DFT results

According to DFT-HSE06, La₂RhZnC (P4/mmm) has a volume of 22.2 Å³/atom.
According to BEEF-vdW, graphite (C) (P6₃/mmc) ([112̄0]–[0001] shear strain: +3.6%) (remark: doubtful: it relaxed to a cell whose proportions differ from the given one's by over 8%) has a lowest optical phonon at the zone centre (negative if imaginary) of 26.61 cm⁻¹.
At the MACE-MPA-0 (machine-learned potential) level, Ca₅MgGe₂O₂ (Imm2) shows a highest zone-centre vibration of the computed cell of 340.9 cm⁻¹.
According to SG4, WC-type RuB (+1% (101̄0) biaxial strain) has a lowest optical phonon at the zone centre (negative if imaginary) of 543.3 cm⁻¹.